Computed values

| Crystal | Symmetry | System | Method | Remark | ΔHf [eV/atom] |
|---|---|---|---|---|---|
| AsSbTe3 | R-3m | disordered solid solution | r2SCAN+rVV10 | - | -0.1 |
| ZrxCe1−xO2 (x = 0.743) | Fm-3m | disordered solid solution | r²SCAN | - | -3.7 |
| LaTe2 | P4/nmm | - | r2SCAN+rVV10 | - | -1.6 |
| K2NiF4-type Ba2RuO4 | I4/mmm | - | r²SCAN | - | -2.3 |
| Al4C2.625Si0.375 | R-3m | disordered solid solution | r²SCAN | The cell didn't keep the structure that is given, since its atoms lie 0.31 Å (rms) from their sites, so its values are those of a distorted form | -0.1 |
| VxLa1−xPd3 (x = 0.5) | Pm-3m | disordered solid solution | r²SCAN | - | -0.5 |
| ZnNi2Te3 | P21/m | - | r2SCAN+rVV10 | - | -0.2 |
| BaAl4S7 | Pmn21 | - | r²SCAN | - | -1.5 |
| LaPdxNi1−xGe2 (x = 0.5) | Cmcm | disordered solid solution | r²SCAN | - | -0.8 |
| L-Mg2NF | - | - | r²SCAN | - | -2.0 |
| Y2.5Er2.5Si3 | P63/mcm | disordered solid solution | r²SCAN | - | -0.8 |
| VxGe1−xO2 (x = 0.875) | Pmma | disordered solid solution | r2SCAN+U | The cell didn't keep the structure that is given, since the atoms of one kind of site moved 0.10 Å together, so its values are those of a distorted form | -2.4 |
| ZnSn(Sb1−xAsx)2 (x = 0.625) | I-42d | disordered solid solution | r2SCAN+rVV10 | - | -0.2 |
| GaxB1−xN (x = 0.75) | P63mc | disordered solid solution | r²SCAN | - | -0.6 |
| Al3.5Rh0.5C3 | R-3m | disordered solid solution | r²SCAN | Its Rh was calculated without spin, though such an ion may have a moment. In our three tests the state with spin was the lower, so these values may be a wrong state's | 0.0 |
| (LuxGd1−x)2O3 (x = 0.625) | Ia-3 | disordered solid solution | r²SCAN | - | -3.8 |
| SrVSi2O7 | Cmcm | - | r2SCAN+U | - | -3.1 |
| Pt3RhSe8 | R-3m | - | r2SCAN+rVV10 | - | -0.4 |
| CuAlxSc1−xO2 (x = 0.367) | R-3m | disordered solid solution | r²SCAN | - | -2.4 |
| quadruple perovskite LaCu3Ru4O12 | - | - | r²SCAN | - | -1.4 |
| Bi2O2.833S0.167 | P21/c | disordered solid solution | r²SCAN | - | -1.2 |
| Y2Mo0.25Ti1.75O7 | Fd-3m | random alloy | r2SCAN+U | - | -3.6 |
| Y2Fe2O7 | Fd-3m | - | r²SCAN | - | -2.6 |
| Ba5P4 | Cmce | - | r2SCAN+rVV10 | - | -1.3 |
| CuWO3F2 | P21/m | - | r²SCAN | - | -2.1 |
| InMoF6 | C2/m | - | r2SCAN+U+rVV10 | - | -2.7 |
| ZrxTi1−xN (x = 0.233) | Fm-3m | disordered solid solution | r²SCAN | - | -1.9 |
| ZrTaN | P4/nmm | - | r²SCAN | - | -1.3 |
| EuRh2As2 | I4/mmm | - | r²SCAN | - | -0.9 |
| YNb0.5Ta0.5O4 | C2/c | random alloy | r²SCAN | - | -3.5 |
| YMo6Te8 | R-3 | - | r2SCAN+rVV10 | - | -0.5 |
| BeTe1−xSex (x = 0.508) | F-43m | disordered solid solution | r²SCAN | - | -0.7 |